Relaxed structures from a DFT study of Au on Al's site at the Al core of the 30° Shockley partial in AlSb (F-43m)

They can include metastable forms and reference structures, such as a clean host or a free molecule. Learned potentials proposed many of the starting structures, and made any amorphous part.

The defect in the dipole's cell (Al287AuSb288, charge -1, net moment 1 μB), relaxed in r2SCAN:
576
Lattice="23.3494 -21.4254 1.0394 22.1577 21.4254 -0.9375 0 0 17.4789" pbc="T T T"
Sb 13.613 10.263 -0.413
Al 16.157 11.145 -0.27
Al 31.294 11.138 -0.324
Sb 16.186 13.821 -0.258
Sb 18.731 6.685 -0.217
Sb 26.31 6.666 -0.179
Al 21.261 7.565 -0.179
Al 28.826 7.551 -0.234
Sb 21.231 10.238 -0.194
Sb 28.79 10.225 -0.239
Al 23.756 11.123 -0.186
Al 18.723 14.704 -0.16
Al 26.274 14.689 -0.177
Al 18.802 4.014 -0.143
Al 26.387 3.993 -0.119
Sb 23.757 13.799 -0.146
Sb 18.8 17.378 -0.059
Sb 26.303 17.365 -0.093
Al 24 0.431 0.035
Al 16.572 0.461 0.045
Al 21.33 18.279 -0.036
Sb 14.118 -0.486 0.136
Al 29.265 -3.124 0.24
Sb 34.449 -3.86 0.326
Al 14.141 -3.168 0.301
Al 11.685 -6.868 0.504
Al 34.434 -6.54 0.473
Sb 11.712 -4.237 0.511
Sb 9.136 -7.631 0.646
Al 6.645 -3.148 0.776
Au 37.009 -3.093 0.891
Sb 6.698 -0.454 0.936
Al 4.249 0.489 1.05
Sb 44.898 -0.463 1.176
Al 42.39 0.436 1.245
Sb 4.61 3.147 1.325
Al 7.177 4.021 1.395
Sb 37.174 -0.447 1.508
Sb 7.242 6.701 1.492
Al 37.579 4.07 1.64
Sb 37.619 6.736 1.669
Al 9.793 7.569 1.694
Al 12.351 11.224 1.737
Sb 12.44 3.079 1.823
Sb 35.067 3.268 1.829
Al 32.587 7.616 1.813
Sb 32.567 10.278 1.837
Al 14.968 4.014 1.948
Sb 14.911 6.691 1.86
Sb 30.094 6.675 1.942
Sb 17.432 10.251 1.926
Sb 10.438 -0.667 2
Al 30.163 3.997 2.007
Sb 22.528 6.67 2.013
Al 17.449 7.576 1.953
Al 25.05 7.555 2.006
Sb 25.014 10.228 1.995
Al 19.966 11.134 1.989
Al 27.532 11.113 1.954
Sb 19.982 13.809 2.027
Sb 27.523 13.785 1.989
Al 22.508 14.7 2.05
Sb 32.747 -0.447 2.123
Sb 20.076 3.114 2.064
Sb 27.654 3.103 2.069
Al 22.6 3.998 2.078
Sb 22.567 17.377 2.145
Al 25.087 18.283 2.12
Sb 25.301 -0.461 2.214
Al 20.238 0.446 2.24
Al 27.816 0.429 2.175
Sb 17.729 -0.448 2.29
Al 12.821 0.453 2.253
Sb 20.398 -18.304 2.411
Al 22.914 -17.393 2.367
Sb 22.99 -14.716 2.448
Al 22.989 -6.689 2.446
Sb 22.925 -4.016 2.371
Al 17.876 -3.122 2.403
Al 25.447 -3.132 2.373
Al 17.969 -13.809 2.516
Al 25.516 -13.823 2.454
Sb 17.975 -11.137 2.539
Sb 25.546 -11.145 2.481
Al 20.491 -10.25 2.487
Al 28.078 -10.255 2.523
Sb 20.468 -7.576 2.466
Sb 28.075 -7.578 2.491
Sb 15.376 -4.031 2.5
Sb 30.564 -4 2.465
Al 33.111 -3.083 2.459
Al 15.419 -6.707 2.553
Al 30.61 -6.675 2.558
Al 10.4 -3.281 2.623
Al 35.056 0.729 2.65
Sb 33.175 -11.159 2.675
Al 12.935 -10.292 2.682
Sb 12.921 -7.627 2.715
Sb 35.725 -7.5 2.692
Al 7.874 -6.756 2.845
Al 38.273 -6.611 2.929
Sb 7.888 -4.091 2.909
Sb 38.399 -3.927 3.046
Al 8.164 0.463 3.005
Al 40.938 -3.13 3.199
Sb 3.083 -0.459 3.243
Al 0.588 0.458 3.308
Sb 41.16 -0.456 3.428
Al 38.659 0.433 3.544
Sb 8.502 3.09 3.563
Sb 38.811 3.129 3.787
Al 11.078 3.923 3.94
Sb 11.077 6.628 3.909
Al 36.366 7.607 3.873
Sb 13.612 10.272 3.948
Al 33.866 4.182 4.023
Sb 33.826 6.823 4.008
Al 13.61 7.576 4.016
Al 31.31 11.137 4.042
Al 28.835 7.564 4.131
Sb 28.798 10.237 4.129
Al 16.151 11.167 4.09
Sb 16.169 13.855 4.1
Sb 16.255 3.117 4.173
Sb 31.425 3.105 4.182
Al 18.792 4.004 4.229
Al 26.39 3.994 4.247
Sb 18.725 6.678 4.152
Sb 26.321 6.669 4.188
Al 21.257 7.561 4.191
Sb 21.234 10.236 4.174
Al 23.759 11.126 4.184
Sb 23.77 13.803 4.221
Al 18.717 14.708 4.214
Al 26.29 14.697 4.192
Al 31.522 0.405 4.325
Sb 23.876 3.106 4.271
Sb 18.81 17.381 4.343
Sb 26.346 17.378 4.274
Sb 21.536 -0.455 4.412
Sb 29.017 -0.462 4.408
Al 24.041 0.436 4.391
Al 16.406 0.453 4.442
Al 21.334 18.284 4.355
Sb 24.165 -18.288 4.546
Al 21.659 -3.126 4.547
Al 19.152 -17.392 4.615
Al 26.699 -17.382 4.557
Sb 26.782 -14.705 4.642
Al 21.733 -13.819 4.641
Sb 24.258 -7.578 4.639
Sb 19.147 -4.019 4.583
Sb 26.726 -4.022 4.582
Al 29.255 -3.126 4.613
Sb 13.877 -0.467 4.563
Sb 19.217 -14.712 4.685
Al 29.321 -13.815 4.706
Sb 21.751 -11.142 4.67
Sb 29.364 -11.133 4.721
Al 16.718 -10.257 4.736
Al 24.275 -10.253 4.663
Sb 16.696 -7.586 4.722
Al 19.207 -6.692 4.653
Al 26.789 -6.695 4.661
Sb 34.506 -3.882 4.731
Al 14.098 -3.138 4.674
Sb 14.213 -11.161 4.835
Al 31.906 -10.234 4.834
Sb 31.927 -7.541 4.769
Al 11.626 -6.696 4.882
Al 34.467 -6.583 4.855
Sb 11.591 -3.998 4.895
Sb 9.131 -7.618 5.015
Al 6.711 -3.154 5.141
Al 37.099 -3.074 5.224
Sb 6.978 -0.47 5.245
Al 35.106 0.73 5.257
Al 4.447 0.458 5.381
Sb 44.832 -0.458 5.576
Al 42.334 0.455 5.657
Sb 4.639 3.131 5.684
Al 7.194 4.01 5.745
Sb 37.426 -0.452 5.75
Sb 7.25 6.692 5.849
Al 37.605 4.092 5.986
Sb 37.626 6.752 6.043
Al 9.797 7.561 6.057
Al 12.348 11.193 6.113
Sb 12.399 3.053 6.215
Sb 35.114 3.248 6.154
Sb 14.897 6.674 6.23
Al 32.579 7.63 6.219
Sb 32.564 10.288 6.223
Al 14.944 3.99 6.324
Al 30.15 4.005 6.346
Sb 30.088 6.682 6.313
Al 17.438 7.568 6.318
Sb 17.426 10.248 6.282
Al 27.532 11.109 6.325
Sb 20.083 3.113 6.428
Sb 27.644 3.106 6.44
Al 22.605 3.997 6.445
Sb 22.531 6.669 6.38
Al 25.052 7.553 6.371
Sb 25.015 10.226 6.363
Al 19.963 11.126 6.355
Sb 19.985 13.801 6.39
Sb 27.519 13.779 6.364
Al 22.513 14.697 6.414
Sb 32.951 -0.391 6.476
Sb 22.585 17.373 6.514
Al 25.103 18.287 6.48
Sb 17.758 -0.455 6.59
Sb 25.269 -0.463 6.607
Al 20.259 0.445 6.57
Al 27.771 0.432 6.578
Al 22.91 -17.387 6.744
Sb 22.921 -4.017 6.748
Al 25.443 -3.133 6.747
Sb 20.39 -18.29 6.789
Sb 22.988 -14.71 6.82
Al 25.514 -13.811 6.826
Sb 20.467 -7.574 6.843
Al 22.988 -6.69 6.819
Sb 15.377 -4.038 6.841
Sb 30.598 -3.983 6.825
Al 17.876 -3.127 6.755
Al 12.664 0.434 6.805
Al 17.978 -13.802 6.885
Sb 17.978 -11.131 6.915
Sb 25.549 -11.135 6.851
Al 20.493 -10.247 6.861
Al 28.084 -10.246 6.896
Sb 28.086 -7.567 6.86
Al 15.425 -6.712 6.908
Al 30.625 -6.665 6.93
Al 33.141 -3.045 6.85
Sb 33.171 -11.168 7.045
Al 12.935 -10.294 7.019
Sb 12.924 -7.632 7.01
Sb 35.716 -7.537 7.087
Al 7.87 -6.767 7.224
Al 10.375 -3.277 7.198
Al 38.266 -6.68 7.335
Sb 7.867 -4.105 7.316
Sb 38.312 -4 7.457
Sb 3.131 -0.452 7.538
Al 40.873 -3.13 7.56
Al 0.631 0.46 7.63
Al 8.002 0.49 7.562
Sb 10.37 -0.659 7.813
Sb 41.06 -0.452 7.835
Al 38.548 0.472 7.995
Sb 8.462 3.118 7.955
Sb 38.786 3.149 8.161
Al 36.361 7.616 8.246
Al 11.054 3.934 8.322
Sb 11.065 6.633 8.283
Sb 13.612 10.257 8.324
Al 33.867 4.058 8.367
Sb 33.85 6.731 8.368
Al 13.605 7.565 8.389
Al 31.294 11.139 8.418
Sb 16.275 3.117 8.538
Sb 31.39 3.132 8.54
Sb 18.733 6.68 8.513
Al 28.825 7.553 8.505
Sb 21.234 10.235 8.541
Sb 28.79 10.226 8.501
Al 16.157 11.136 8.461
Sb 16.186 13.816 8.48
Al 31.607 0.466 8.621
Sb 23.869 3.104 8.644
Al 18.802 4.011 8.591
Al 26.385 3.994 8.62
Sb 26.31 6.667 8.561
Al 21.262 7.562 8.557
Al 23.758 11.121 8.552
Sb 23.761 13.796 8.591
Al 18.725 14.699 8.577
Al 26.277 14.688 8.562
Sb 29.096 -0.452 8.743
Sb 18.794 17.375 8.685
Sb 26.309 17.363 8.65
Al 21.331 18.281 8.71
Sb 21.485 -0.453 8.793
Al 23.997 0.433 8.773
Al 16.572 0.46 8.783
Sb 24.177 -18.288 8.91
Al 26.711 -17.386 8.914
Sb 26.742 -4.014 8.945
Al 21.639 -3.124 8.916
Sb 14.117 -0.486 8.874
Al 19.144 -17.395 8.995
Sb 26.785 -14.709 9.003
Al 21.729 -13.822 9.014
Sb 21.754 -11.144 9.04
Al 24.277 -10.253 9.034
Sb 24.265 -7.577 9.008
Al 19.192 -6.689 9.025
Al 26.795 -6.689 9.029
Sb 19.126 -4.014 8.955
Al 14.141 -3.168 9.04
Al 29.277 -3.12 8.976
Sb 19.212 -14.715 9.059
Al 29.327 -13.829 9.07
Sb 29.362 -11.145 9.09
Al 16.706 -10.256 9.108
Sb 16.678 -7.582 9.096
Sb 31.915 -7.553 9.146
Sb 34.466 -3.903 9.133
Sb 14.189 -11.138 9.208
Al 31.902 -10.247 9.206
Al 11.685 -6.869 9.245
Al 34.452 -6.606 9.243
Sb 11.713 -4.238 9.251
Sb 9.136 -7.631 9.387
Al 6.65 -3.149 9.517
Al 37.032 -3.071 9.647
Sb 6.699 -0.455 9.677
Al 4.249 0.487 9.793
Sb 44.898 -0.462 9.917
Al 42.393 0.441 9.992
Sb 37.202 -0.415 10.14
Sb 4.608 3.144 10.066
Al 7.175 4.016 10.136
Sb 7.237 6.695 10.233
Al 37.578 4.069 10.383
Sb 37.617 6.734 10.412
Al 9.789 7.555 10.435
Al 12.346 11.179 10.487
Sb 12.439 3.077 10.562
Sb 35.071 3.249 10.565
Sb 14.911 6.684 10.598
Al 32.586 7.617 10.557
Sb 17.438 10.231 10.65
Sb 32.566 10.278 10.579
Sb 10.438 -0.668 10.74
Al 14.967 4.009 10.686
Al 30.158 4 10.746
Sb 30.092 6.678 10.682
Al 17.452 7.56 10.684
Al 25.048 7.554 10.746
Sb 25.014 10.227 10.735
Al 19.967 11.127 10.723
Al 27.532 11.113 10.694
Sb 27.523 13.784 10.729
Sb 20.074 3.115 10.802
Sb 27.65 3.106 10.807
Al 22.598 3.998 10.817
Sb 22.526 6.67 10.753
Sb 19.987 13.802 10.761
Al 22.511 14.696 10.786
Sb 32.742 -0.455 10.862
Al 27.808 0.432 10.915
Sb 22.568 17.372 10.885
Al 25.087 18.281 10.86
Sb 25.295 -0.46 10.952
Sb 17.728 -0.448 11.029
Al 20.236 0.447 10.979
Al 12.822 0.451 10.992
Al 22.915 -17.394 11.11
Sb 22.919 -4.017 11.106
Al 17.875 -3.122 11.142
Al 25.44 -3.132 11.104
Sb 20.398 -18.302 11.154
Sb 22.989 -14.717 11.188
Al 25.516 -13.824 11.194
Sb 25.545 -11.147 11.221
Al 20.49 -10.252 11.227
Sb 20.466 -7.578 11.205
Sb 28.071 -7.581 11.23
Al 22.987 -6.69 11.183
Sb 15.375 -4.031 11.24
Sb 30.563 -4.009 11.204
Al 17.969 -13.812 11.259
Sb 17.974 -11.139 11.28
Al 28.078 -10.258 11.264
Al 15.419 -6.707 11.294
Al 30.607 -6.686 11.308
Al 33.099 -3.083 11.26
Sb 33.166 -11.175 11.42
Al 12.935 -10.292 11.426
Al 10.402 -3.282 11.363
Al 35.06 0.708 11.38
Sb 12.92 -7.627 11.457
Sb 35.717 -7.553 11.462
Al 7.874 -6.756 11.585
Al 38.272 -6.705 11.699
Sb 7.89 -4.091 11.65
Al 8.164 0.46 11.745
Sb 38.318 -4.029 11.811
Al 40.882 -3.157 11.922
Sb 3.077 -0.46 11.985
Al 0.579 0.453 12.055
Sb 41.146 -0.485 12.159
Al 38.642 0.372 12.298
Sb 8.5 3.086 12.303
Sb 38.795 3.082 12.518
Al 36.367 7.598 12.619
Al 11.077 3.916 12.68
Sb 11.073 6.618 12.65
Sb 33.827 6.809 12.747
Sb 13.611 10.248 12.698
Al 33.868 4.166 12.761
Al 13.608 7.558 12.759
Al 16.161 11.111 12.822
Al 31.308 11.138 12.783
Sb 16.194 13.778 12.832
Sb 16.254 3.116 12.913
Sb 31.42 3.104 12.917
Sb 18.724 6.676 12.892
Sb 26.318 6.669 12.928
Al 21.255 7.56 12.93
Al 28.833 7.565 12.872
Sb 21.232 10.235 12.913
Sb 28.797 10.238 12.869
Al 23.757 11.125 12.923
Al 18.719 14.693 12.947
Al 26.289 14.696 12.931
Sb 23.874 3.106 13.011
Al 18.791 4.003 12.969
Al 26.387 3.994 12.987
Sb 23.77 13.802 12.96
Sb 26.346 17.377 13.013
Sb 29.01 -0.464 13.142
Al 24.039 0.436 13.131
Al 31.514 0.406 13.068
Sb 18.777 17.366 13.065
Al 21.307 18.273 13.081
Sb 21.533 -0.455 13.152
Al 16.407 0.453 13.182
Sb 24.16 -18.293 13.29
Al 26.696 -17.386 13.298
Sb 19.146 -4.02 13.323
Sb 26.708 -4.027 13.31
Al 21.657 -3.126 13.286
Al 29.231 -3.129 13.345
Sb 13.878 -0.467 13.303
Al 19.137 -17.415 13.359
Sb 19.208 -14.731 13.426
Sb 26.777 -14.71 13.383
Al 21.724 -13.83 13.382
Al 29.316 -13.822 13.447
Sb 21.745 -11.151 13.409
Al 24.269 -10.26 13.402
Sb 24.251 -7.584 13.377
Al 19.206 -6.693 13.393
Al 26.78 -6.7 13.4
Al 14.098 -3.137 13.415
Sb 29.357 -11.141 13.463
Al 16.717 -10.26 13.477
Sb 16.695 -7.589 13.463
Sb 31.915 -7.556 13.517
Sb 34.474 -3.908 13.509
Sb 14.213 -11.168 13.577
Al 31.898 -10.247 13.58
Al 11.625 -6.696 13.623
Al 34.454 -6.61 13.616
Sb 11.592 -3.998 13.636
Sb 9.13 -7.618 13.756
Al 6.711 -3.154 13.881
Al 37.073 -3.149 14.037
Sb 6.976 -0.471 13.985
Al 35.117 0.686 13.998
Al 4.444 0.455 14.121
Sb 44.809 -0.467 14.315
Al 42.299 0.428 14.412
Sb 4.637 3.128 14.424
Sb 37.421 -0.515 14.51
Al 7.193 4.007 14.484
Sb 7.247 6.688 14.59
Al 37.603 4.052 14.73
Sb 37.626 6.721 14.783
Al 9.793 7.555 14.797
Sb 35.109 3.214 14.889
Al 12.341 11.187 14.855
Sb 12.399 3.052 14.956
Sb 14.898 6.67 14.975
Al 32.579 7.625 14.956
Sb 17.427 10.238 15.034
Sb 32.564 10.285 14.96
Al 14.945 3.987 15.067
Al 30.149 4.003 15.086
Sb 22.529 6.67 15.121
Sb 30.087 6.681 15.051
Al 17.44 7.562 15.063
Al 25.051 7.553 15.112
Sb 25.013 10.226 15.104
Al 19.962 11.125 15.095
Al 27.53 11.108 15.065
Sb 19.984 13.8 15.132
Sb 27.517 13.779 15.105
Sb 32.938 -0.41 15.202
Sb 20.082 3.115 15.17
Sb 27.643 3.104 15.178
Al 22.604 3.998 15.186
Al 22.51 14.696 15.152
Sb 22.575 17.372 15.241
Al 25.094 18.286 15.214
Sb 17.759 -0.455 15.33
Sb 25.268 -0.465 15.345
Al 20.259 0.446 15.312
Al 27.772 0.429 15.319
Sb 20.374 -18.313 15.532
Al 22.895 -17.399 15.485
Sb 22.918 -4.019 15.486
Sb 30.543 -3.995 15.548
Al 17.878 -3.126 15.496
Al 25.44 -3.135 15.485
Al 12.664 0.433 15.545
Sb 22.979 -14.721 15.56
Al 17.972 -13.814 15.626
Al 25.506 -13.82 15.566
Sb 25.54 -11.143 15.59
Al 20.489 -10.253 15.6
Al 28.075 -10.254 15.636
Sb 20.464 -7.579 15.582
Sb 28.072 -7.577 15.598
Al 15.425 -6.712 15.648
Al 22.984 -6.693 15.559
Sb 15.378 -4.038 15.581
Al 33.073 -3.069 15.612
Sb 17.974 -11.141 15.654
Sb 12.924 -7.633 15.75
Al 30.607 -6.674 15.673
Sb 33.166 -11.177 15.787
Al 12.934 -10.296 15.758
Sb 35.717 -7.551 15.834
Al 10.374 -3.277 15.938
Al 7.868 -6.767 15.964
Al 38.286 -6.728 16.038
Sb 7.866 -4.105 16.056
Sb 38.298 -4.1 16.218
Al 40.824 -3.182 16.298
Sb 3.125 -0.453 16.275
Al 8.002 0.49 16.3
Al 0.621 0.454 16.365
Sb 10.37 -0.659 16.552
Sb 41.034 -0.494 16.59
Sb 8.462 3.119 16.694
Al 38.512 0.395 16.799
Sb 38.771 3.098 16.911
Sb 11.066 6.635 17.023
Al 36.362 7.609 16.98
Al 11.055 3.936 17.062
Al 33.868 4.051 17.101
Sb 33.851 6.726 17.102
Al 13.605 7.571 17.131
Sb 16.276 3.117 17.28
Sb 31.39 3.129 17.276
Al 31.614 0.464 17.359
Sb 23.871 3.103 17.384
Sb 21.487 -0.454 17.533
Sb 29.099 -0.454 17.48
Sb 24.172 -18.293 17.647
Al 19.124 -17.414 17.736
Al 26.707 -17.389 17.652
Sb 26.782 -14.713 17.742
Sb 24.261 -7.58 17.748
Sb 19.129 -4.015 17.695
Sb 26.733 -4.016 17.686
Al 21.643 -3.125 17.658
Sb 19.204 -14.73 17.798
Al 21.721 -13.829 17.754
Al 29.323 -13.832 17.809
Sb 21.749 -11.15 17.779
Sb 29.357 -11.149 17.829
Al 16.705 -10.258 17.846
Al 24.273 -10.257 17.774
Sb 16.678 -7.583 17.835
Al 19.193 -6.69 17.764
Al 26.791 -6.692 17.77
Sb 14.19 -11.143 17.944
Al 31.895 -10.243 17.944
Sb 31.914 -7.554 17.878
